Simulation summary

Crystal	Symmetry	Case	Theory	Remark	Result
CoCuS2 (11-20)	R-3m, No. 166	11.6 Å thick film	DFT (PBEsol)	doubtful: the gap is so narrow that the bands may be crossed or inverted	calculated energy band gap 0.1 eV
Ba3SrPt3	R-3	(11-20) surface, 9.3 Å film	HSE06 hybrid DFT	-	WF 2.4 eV
In3Te3Y10	P-62m, No. 189	-	r2SCAN+SOC	-	average DOS within approximately ±0.4 eV of the Fermi level 0.702 states/eV per atom
Hf2Zr3S7Se3	Cm	sheet, 1 layer	MS0	-	CBM depth below vacuum 5.1 eV
RbLiZnO2	I-4m2	Cd substituting for Li, 1 in 5	HSE06 hybrid DFT	-	calculated largest spacing between adjacent energy levels near the Fermi level 2.842 eV; calculated energy gap between occupied and unoccupied states 0.000 eV
AlO6ScV2	R3, No. 146	Ge dopant on an Al site (Ge_Al), 1 out of 4	r2SCAN meta-GGA	-	spin polarization ratio near the Fermi energy 100 %; M_tot per cell 17 μB; maximum atom-resolved spin moment 1.794 μB
IrNb4Pd3Si4	Pm, No. 6	-	DFT-LDA	-	average DOS within approximately ±0.4 eV of the Fermi level 0.536 states/eV per atom
CCuY	P4_2/mmc, No. 131	-	HSE06 hybrid DFT	-	volume 16 Å³ per atom